tetragonal Zr4CN (space group I4_1md, no. 109) / r2SCAN / calculated density: 6.49 g/cm^3 / energy relative to the most stable decomposition products: 33 meV per atom / cohesive energy of the solid: 6.89 eV atom⁻¹ / density of states at the Fermi energy: 0.62 per eV per atom
LuPt2Si (space group Pnma), (211) surface / PBEsol / surface energy γ: 1.70 J m⁻²
chalcopyrite BeSnAs2(213) / r2SCAN+rVV10 (remark: may be polar) / surface energy γ: 1.10 J m⁻²
rhombohedral gold indium niobium fluoride (AuIn7Nb8F48) (space group R-3, no. 148) / HSE06 / computed energy gap: 3.54 eV
cubic Ag3In intermetallic (space group Fm-3m, no. 225) / r2SCAN / calculated density: 9.90 g/cm^3 / cohesive energy of the solid: 2.79 eV atom⁻¹ / density of states at the Fermi energy: 0.257 per eV per atom
rhombohedral lanthanum magnesium hafnium oxide (La2MgHfO6) (space group R-3, no. 148) / HSE06 / volume: 13.1 Å³/atom
orthorhombic scandium gold nitride (Sc3AuN) (space group Imma, no. 74), (121) slab / r2SCAN / work function Φ: 2.78 eV
ZrCuSiAs-type LaZnAsO / r2SCAN / calculated density: 6.44 g/cm^3 / energy relative to the most stable decomposition products: -130 meV per atom / cohesive energy of the solid: 4.86 eV atom⁻¹
orthorhombic Cr2SiO4 (space group Fddd, no. 70) / r2SCAN / computed energy gap: 2.42 eV
orthorhombic Ag3PS4 (space group Pmn2_1, no. 31) / HSE06 / net magnetization: 0.00 Bohr magnetons per atom
monoclinic BiIn7Si8O28 (space group C2, no. 5) / r2SCANh / computed band gap with SOC: 4.05 eV / calculated density: 5.27 g/cm^3 / energy relative to the most stable decomposition products: 9 meV per atom
tetragonal copper magnesium aluminum selenide (CuMg2AlSe4) (space group I-42m, no. 121) / HSE06 with spin-orbit coupling where it matters, at 300 K / density of states effective mass of holes calculated with the HSE06 hybrid functional: 1.47 m₀
trigonal calcium iodide (CaI2) (space group P-3m1, no. 164) / r2SCAN+rVV10 / formation energy per atom: -1.85 eV atom⁻¹; vs measured: formation enthalpy = -535 kJ/mol, or -1.85 eV/atom (298 K)
rhombohedral Ti2VMo2 intermetallic (space group R-3m, no. 166), (11-20) slab / PBEsol / surface energy γ: 2.43 J m⁻²
LiScSi2O6 (space group C2/c) / r2SCAN+rVV10 / net magnetization: 0.00 Bohr magnetons per atom
rhombohedral HgIn4As4Se (space group R3m, no. 160) / r2SCANh / computed Eg (direct): 0.39 eV / calculated density: 6.06 g/cm^3 / energy relative to the most stable decomposition products: 3 meV per atom